Simulation summary

When the reaction CH2NH* → CHNH* + H* on Al-terminated γ-TiAl(110) is calculated with r²SCAN+rVV10//rev-vdW-DF2 (remark: the same calculation in rev-vdW-DF2 missed its lab check; the slab's lower magnetic state isn't used), the forward activation barrier from the adsorbed reactant is 0.36 eV and the TS energy vs. gas-phase reactant is -1.40 eV.
When RhCl(CO)₂* → Rh(CO)₂* + Cl* on Rh(111) precovered with 9.9 O/nm² (surface cell area 1.01 nm²) is calculated with RPBE//rev-vdW-DF2 (remark: the layer rearranges into a higher form than its reference, and a lower one may exist; the search may have missed a lower arrangement of the layer), the forward activation barrier from the adsorbed reactant is 0.72 eV, the ETS − E(separately adsorbed products) is 0.30 eV, the TS energy vs. gas-phase reactant is 0.29 eV and the ΔΔE_TS (covered − clean, each vs. gas phase) is 2.02 eV.
When *SiCl₂I₂ → *SiCl₂I + *I on t-WSi₂(112) (tetragonal phase, Si-terminated) is calculated with r²SCAN+rVV10//rev-vdW-DF2 (remark: the same calculation in rev-vdW-DF2 missed its lab check; an adsorbate has partly split), the forward activation barrier from the adsorbed reactant is 0.01 eV.
When EtCp(ads) → cyclo[C(CHCH₃)CHCHCHCH](ads) + H(ads) on Mo(110) is calculated with r²SCAN+rVV10//rev-vdW-DF2 (remark: the same calculation in rev-vdW-DF2 missed its lab check), the forward activation barrier from the adsorbed reactant is 0.10 eV.
We ran optB88-vdW//rev-vdW-DF2 on the reaction Ta((CH3)3CN)(NH3)* → Ta((CH3)3CN)(NH2)* + H* on N-terminated ε-TaN(10-11) (remark: the same calculation in rev-vdW-DF2 missed its lab check) and found that its forward activation barrier from the adsorbed reactant is 0.61 eV.
We ran optB88-vdW//rev-vdW-DF2 on the reaction SiI* → I* + Si* on Si-terminated ZrSi2(021) (axes c < a < b) (remark: the same calculation in rev-vdW-DF2 missed its lab check) and found that its forward activation barrier from the adsorbed reactant is 0.39 eV.
We ran optB88-vdW//rev-vdW-DF2 on the reaction CCHCH2CCCHCHC* → CCH2CHC* + CCHCHC* on Ru(0001) (remark: the same calculation in rev-vdW-DF2 missed its lab check; close to its periodic image, so may depend on the cell's size) and found that its forward activation barrier from the adsorbed reactant is 0.92 eV.
We ran r²SCAN+rVV10//rev-vdW-DF2 on the reaction Ti(N(CH3)2)2(NH3)* → Ti(HN(CH3)2)(N(CH3)2)(NH2)* on N/Ti-terminated TiN(100) (remark: the same calculation in rev-vdW-DF2 missed its lab check) and found that its forward activation barrier from the adsorbed reactant is 0.99 eV.
When the reaction CHCHCHCC* → CCHCHCC* + H* on Mo/N-terminated β-Mo2N(001) is calculated with r²SCAN+rVV10//rev-vdW-DF2 (remark: the same calculation in rev-vdW-DF2 missed its lab check), the forward activation barrier from the adsorbed reactant is 1.11 eV.
When the reaction Ni(tmeda)Cl2* → Ni(tmeda)Cl* + Cl* on Al/Ni-terminated NiAl(110) (tmeda: tetramethylethylenediamine) is calculated with rev-vdW-DF2 (remark: this method missed its lab check; further bonds break past the saddle), the forward activation barrier from the adsorbed reactant is 0.23 eV and the TS energy vs. gas-phase reactant is -1.39 eV.
When the reaction IrCp(CO)2* → Ir(CO)2* + (Cp)* on Al/Ir-terminated IrAl(110) is calculated with r²SCAN+rVV10//rev-vdW-DF2 (remark: the same calculation in rev-vdW-DF2 missed its lab check; DFT didn't follow the whole path), the forward activation barrier from the adsorbed reactant is 0.61 eV and the TS energy vs. gas-phase reactant is -2.68 eV.
When CH₃C(O)CHCCH₂* -> CH₃CCHCCH₂* + O* on PtSi(011) with Si termination, in the b < a < c setting is calculated with r²SCAN+rVV10//rev-vdW-DF2 (remark: the same calculation in rev-vdW-DF2 missed its lab check), the forward activation barrier from the adsorbed reactant is 1.42 eV and the TS energy vs. gas-phase reactant is -2.35 eV.